Calculated properties

formula & symmetry & system & theory & remark & result \\
\hline
cubic nickel monoaluminide & #221 & silicon replacing nickel, chemical-potential range limited by precipitation of the pure elements or by vacancies forming spontaneously, without other compounds as competing phases & r2SCAN meta-GGA & not checked against measurements & Si impurity formation energy in the Ni-rich limit, referenced to bulk Si 2.14 eV; Si impurity formation energy in the Al-rich limit, referenced to bulk Si 1.08 eV \\
Ir & Fm-3m & O trapped at a vacancy, O next to 3 Ir, including the vacancy's formation, O taken from O2 gas & r²SCAN+rVV10 on rescaled r²SCAN geometries & not checked against measurements & E$_{sol}$ (no ZPE) 1.89 eV; dissolution energy with r2SCAN zero-point correction 1.94 eV \\
TiAlN2 & I41/amd & Ru on N's site, an ordered alloy & PBEsol on r²SCAN geometries & not checked against measurements & heat of solution of ruthenium (references: bulk Ru, N$_{2}$) 9.13 eV \\
trigonal diniobium nitride & #162 & silicon replacing niobium & PBEsol on r²SCAN geometries & not checked against measurements & solution energy of Si relative to bulk Si and bulk Nb 2.51 eV \\
hexagonal tantalum disilicide & #180 & manganese replacing silicon & r2SCAN meta-GGA & not checked against measurements & solution energy of Mn relative to bulk Mn and bulk Si 0.83 eV \\
hydrogenated amorphous carbon with 36 atomic percent hydrogen (simulated as C$_{96}$H$_{54}$) & - & one He atom, lowest-energy site in one cell, centered 2.37 Å from the nearest atom of the pristine glass, shortest contact He–H 2.40 Å & r²SCAN on r²SCAN+rVV10 geometries & not checked against measurements; the glass is a bond-switching model & solution energy E$_{sol}$ (gas-phase reference, negative = bound) 0.05 eV \\
NiSi & Pnma & interstitial Ru & optB86b-vdW on r²SCAN geometries & not checked against measurements; it pushes an atom of Ni off its site & dissolution energy of Ru, referenced to bulk Ru 0.64 eV \\
amorphous Si$_{36}$O$_{75}$H$_{6}$ cell representing SiO$_{2}$ with one OH per six silicon atoms & - & one N2 molecule, lowest-energy site in one cell, centered 3.21 Å from the nearest atom of the pristine glass, shortest contact N–O 3.01 Å & r²SCAN on r²SCAN+rVV10 geometries & not checked against measurements; the glass is a bond-switching model & solution energy E$_{sol}$ (gas-phase reference, negative = bound) -0.08 eV \\
cubic scandium trialuminide & #221 & iodine at an interstitial site, most stable site, I takes a site of Al and pushes that atom out, I next to 10 Al and 4 Sc, host Al displaced off the lattice sites, I taken from HI with release of H2 & r2SCAN meta-GGA & not checked against measurements; the small cell strains the interstitial, raising its energy & E$_{sol}$ (no ZPE) 5.62 eV; zero-point-corrected energy of solution ΔE$_{sol}$ 5.64 eV \\
Ni3Al & Pm-3m & O trapped at a vacancy of Al, O next to 4 Ni and 1 Al, including the vacancy's formation, O taken from O2 gas, removed Al referred to the pure element & PBEsol on rescaled r²SCAN geometries & not checked against measurements; run without spin, though r2SCAN would give the crystal moments & E$_{sol}$ (no ZPE) 2.48 eV; dissolution energy with r2SCAN zero-point correction 2.52 eV \\
additional iridium atom in the amorphous W$_{64}$B$_{20}$N$_{16}$ matrix & - & largest interstitial voids as initial sites, relaxed, arithmetic mean over sites & PBEsol on r²SCAN geometries & not checked against measurements; a learned potential made the glass & dissolution energy relative to bulk Ir 0.09 eV \\
non-crystalline silicon oxycarbide containing 9 atom % C but no H (simulation cell Si$_{42}$C$_{10}$O$_{64}$) & - & one NO molecule, lowest-energy site in one cell, centered 3.09 Å from the nearest atom of the pristine glass, shortest contact N–O 2.90 Å & r²SCAN on r²SCAN+rVV10 geometries & not checked against measurements; the glass is a bond-switching model; the search can miss sites where the gas takes an electron or reacts & solution energy E$_{sol}$ (gas-phase reference, negative = bound) -0.18 eV \\
single Ru impurity in carbon-doped silicon oxide (SiCOH) with 25% CH$_{2}$ bridging & - & charge state q = 0, lowest-energy site per supercell, averaged over supercells & HSE06 on r²SCAN geometries & not checked against measurements; the glass is a bond-switching model & solution energy referenced to the isolated Ru atom -1.32 eV \\
additional potassium atom in the amorphous Nb$_{2}$O$_{5}$ matrix & - & q = +1, midgap Fermi level, mean over the most stable site in each supercell & DD-PBE0 on r²SCAN geometries & not checked against measurements; a learned potential made the glass & solution energy referenced to the isolated K atom -4.44 eV \\
amorphous SiC:H with a hydrogen content of 42 at.% (simulation cell Si$_{40}$C$_{44}$H$_{60}$) & - & one H2 molecule, at the minimum-energy site of one simulation cell, centre 2.3 Å from the closest atom of the guest-free glass, closest contact H···H = 2.07 Å & r²SCAN+rVV10 & not checked against measurements; the glass is a bond-switching model & solution energy E$_{sol}$ (gas-phase reference, negative = bound) -0.11 eV; ZPE correction to the solution energy 0.07 eV \\
tetragonal tungsten disilicide & #139 & tin replacing tungsten & PBEsol on r²SCAN geometries & not checked against measurements; may not be converged with the cell's size & solution energy of Sn relative to bulk Sn and bulk W 5.98 eV \\